First-principles data

* the gas-phase dissociative ionization e⁻ + AlCl3(NH3) → AlCl2(NH3)⁺ + Cl + 2 e⁻: PBE0-D3(BJ)//ωB97X-D3(BJ) (remark: not checked against measurements) thermochemical threshold E_th(0 K) 11.43 eV
* the gas-phase dissociative electron attachment e⁻ + GaClBr2 → GaBr2⁻ + Cl: PBE0-D3(BJ)//ωB97X-D3(BJ) (remark: not checked against measurements) thermochemical threshold E_th(0 K) 0.95 eV
* gas-phase DEA reaction IrF2Cl2 + e⁻ → IrFCl2 + F⁻: r2SCAN-D4//ωB97X-D3(BJ) (remark: not checked against measurements) thermochemical threshold E_th(0 K) 0.52 eV
* the gas-phase ion-pair formation e⁻ + PH2(OMe) → PH2⁻ + OCH3⁺ (rearranged) + e⁻: CCSD(T)//ωB97X-D3(BJ) (remark: not checked against measurements) thermochemical threshold E_th(0 K) 9.30 eV
* gas-phase dissociative electron attachment e⁻ + HfCp2(NH2)2 → HfCp(NH2)2 + Cp⁻: PBE0-D3(BJ)//ωB97X-D3(BJ) (remark: not checked against measurements) thermochemical threshold E_th(0 K) 2.11 eV
* gas-phase reaction e + PH(OH) → OH⁺ + PH + 2e: CCSD(T)//ωB97X-D3(BJ) (remark: not checked against measurements) thermochemical threshold E_th(0 K) 16.66 eV
* the gas-phase dissociative electron attachment e⁻ + WH2Cl2 → WH2Cl + Cl⁻: ωB97M-V//ωB97X-D3(BJ) (remark: not checked against measurements) thermochemical threshold E_th(0 K) 0.88 eV
* the gas-phase dissociative ionization e⁻ + SiCpF2 → SiCpF⁺ + F + 2 e⁻: r2SCAN-D4//ωB97X-D3(BJ) (remark: not checked against measurements) thermochemical threshold E_th(0 K) 12.52 eV